Al3Ga2N4As (R3m, #160); HSE06; computed band gap E_g: 0.00 eV
half-Heusler NbIrSn; GW (G0W0@PBEsol); computed band gap E_g: 0.96 eV
W6B3C (Amm2, #38); HSE06; computed band gap E_g: 0.00 eV
Mg4S2SeTe (P4mm); DD-RSH-CAM; computed band gap E_g: 2.20 eV
HfTe (I41md, #109); HSE12s; computed band gap E_g: 0.00 eV
Y3Sc2InN6 (C2/m), +3.6% uniaxial strain along [010]; LDA; computed band gap E_g: 0.52 eV
CsHSe3 (P21, #4); PBEsol; computed band gap E_g: 0.99 eV
CdZn3Te2S2 (Amm2, #38); HSE06; computed band gap E_g: 1.48 eV